Computed values

orthorhombic VNb2TaO8 (Imm2) was studied in MACE-MPA-0 (machine-learned potential) (remark: not the ground state; without LO-TO splitting), where its top zone-centre optical mode equals 652 cm-1.
Within PBEsol, tetragonal GaAl4As3Sb2 (I-4m2) (remark: without LO-TO splitting) is found to have a top zone-centre optical mode of 362 cm-1.